DFT results

| Crystal | Space group | System | Theory | Remark | Result |
|---|---|---|---|---|---|
| LiHg2TlSe4 | I-42m | - | DFT (LDA) | - | ΔEf -0.41 eV per atom |
| rhombohedral ScOF | R-3m, no. 166 | - | DFT (r2SCAN) | - | bulk modulus 166 GPa |
| Na2AgCl | Cmcm | - | SevenNet-0 (machine-learned potential) | - | ΔEf -0.88 eV per atom |
| ordered AlTe0.5Se0.5 | - | nanosheet | DFT (r2SCAN) | doubtful | E_vac − E_VBM 5.71 eV |
| hexagonal Cu3Sn | P6_3/mmc, no. 194 | +2.4% biaxial strain in the (11-20) plane | PET-MAD-S 1.6 (machine-learned potential) | - | strain energy Es 7.328 meV/atom; mean in-plane stress σ∥ (positive = tensile) 3.298 GPa |
| Cu4MgHgSn2Se4Te4 | Amm2 | - | PET-OMat-S (machine-learned potential) | - | ΔEf -0.31 eV per atom |
| CuAl3 | P63/mmc | - | hybrid DFT (HSE06) | - | mean density of states in a window of roughly ±0.2 eV centred on EF 0.370 states/eV per atom |
| C6H8B2O4 | P-1 | +2.4% biaxial strain in the (010) plane | GW (G0W0@r2SCAN) | - | calculated smallest valence-to-conduction band gap at the same k-point 5.971 eV |
| tetragonal Fr2CuCl5 | P4/mmm, no. 123 | - | MS0 | - | mean density of states in a window of roughly ±0.2 eV centred on EF 0.334 states/eV per atom; spin polarization near EF 66.05 % |
| rhombohedral InGa2BSb4 | R3m, no. 160 | - | hybrid DFT (HSE06) | - | mean density of states in a window of roughly ±0.2 eV centred on EF 0.038 states/eV per atom |
| trigonal PdAu2In | P3m1, no. 156 | -2.25% uniaxial strain along [11-20] | WC | doubtful | strain energy Es -0.091 meV/atom |
| hexagonal ordered EuZnGe0.5Sn0.5 | P-6m2, no. 187 | - | PET-OMat-S (machine-learned potential) | - | bulk modulus 39 GPa |
| TlFeCl6 | R-3 | spins parallel | BLYP | - | total magnetic moment per atom 0.62 μ_B/atom |
| BaHfP2O8 | P-3m1 | - | DFT (PBEsol) | without LO-TO splitting | highest-frequency Γ mode without LO–TO splitting 1177 1/cm |
| orthorhombic BaLa2Hg4 | Immm, no. 71 | - | SevenNet-l3i5 (machine-learned potential) | - | ΔEf -0.50 eV per atom |
| cubic Mn8C | Fm-3m, no. 225 | - | MACE-MPA-0 (machine-learned potential) | - | bulk modulus 180 GPa |
| rhombohedral GeSn6C | R3m, no. 160 | at 8 GPa | SCAN | - | mean density of states in a window of roughly ±0.2 eV centred on EF 0.303 states/eV per atom |
| tetragonal ordered Mg0.5Cd0.5Se | P-4m2, no. 115 | - | GLLB-SC | - | conduction-band effective mass 0.18 m_e |
| rhombohedral IrCo3Pt | R3m, no. 160 | - | DFT (r2SCAN) | - | volume 12.8 A^3/atom |
| CeFeO3 | R-3c | - | MACE-MPA-0 (machine-learned potential) | - | lowest zone-center optical phonon frequency (negative if imaginary) -126.0 1/cm |
| PtAu4Cu3 | Pmmm | on the lattice of NiAu4Cu3 | DFT (r2SCAN) | - | elastic-constant Debye temperature TD 185.1 K |
| GeP2O6F2 | P-3 | - | DFT (r2SCAN) | - | conduction-band effective mass 0.76 m_e |
| trigonal ScTiGeN | P-3m1, no. 164 | - | DFT (PBEsol) | - | volume 13.7 A^3/atom |
| rutile VO2 | - | -1.5% uniaxial strain along [110] | DFT (r2SCAN) | - | total magnetic moment per atom 0.33 μ_B/atom |
| monoclinic SrHOI | C2/m, no. 12 | - | DFT (r2SCAN) | - | bulk modulus 25 GPa |
| orthorhombic Cu2TiSeTe2 | Cmc2_1, no. 36 | - | SevenNet-0 (machine-learned potential) | - | ΔEf -0.44 eV per atom |
| InAl5AsSb5 | P3m1 | - | SevenNet-l3i5 (machine-learned potential) | - | lowest zone-center optical phonon frequency (negative if imaginary) 26.04 1/cm |
| SnPb5Se5Te | P3m1 | - | DFT (r2SCAN) | - | ΔEf -0.60 eV per atom |
| orthorhombic MoRu4Al3 | Pmmm, no. 47 | - | DFT (r2SCAN) | - | mean density of states in a window of roughly ±0.4 eV centred on EF 0.343 states/eV per atom |
| tetragonal WMo4Si3 | I4/mcm, no. 140 | +0.75% shear strain between [100] and [001] | DFT (r2SCAN) | - | mean density of states in a window of roughly ±0.4 eV centred on EF 0.616 states/eV per atom; strain energy Es 0.273 meV/atom; shear stress 0.834 GPa |
| Ta2Sn | P63/mmc | - | hybrid DFT (HSE06) | - | calculated band-gap energy 0.00 eV |
| orthorhombic YScZr6Cu4 | Pmm2, no. 25 | - | DFT (r2SCAN) | - | mean density of states in a window of roughly ±0.4 eV centred on EF 0.893 states/eV per atom; E − E(I4mm ordering) -0.528 meV/atom |